DFT results

cubic perovskite PbTiO$_3$, started as Pm-3m | DFT (PBE) (remark: doubtful: it includes the strain energy of another functional's geometry) | total energy with respect to the P4mm structure: 25.97 meV atom⁻¹